Computed values

formula & space group & method & result \\
\hline
ZrV2N3 & I4/mmm & optB88-vdW & average DOS within approximately ±0.2 eV of the Fermi level 0.686 states/eV per atom \\
tetragonal calcium zirconium tin oxide Ca2ZrSnO6 & #123 & MACE-MPA-0 (machine-learned potential) & G_Hill 78.70 GPa; aggregate Young's modulus Y (VRH) 201.7 GPa; single-crystal elastic constant C11 258.9 GPa; single-crystal elastic constant C12 132.2 GPa; single-crystal elastic constant C13 76.22 GPa; single-crystal elastic constant C33 298.9 GPa \\